Simulation summary

compound	space group	method	result
RhPdGa2	P4/mmm	DFT-r2SCAN	density ρ 10.30 g/cm^3; decomposition energy (negative if stable) 82 meV per atom; cohesive energy per atom 4.40 eV atom⁻¹; DOS at the Fermi level 0.47 per eV per atom
hexagonal Al₂HgSe₂	P-6m2	DFT-HSE06	theoretical direct gap Eg^dir 1.77 eV; theoretical band gap with SOC 1.72 eV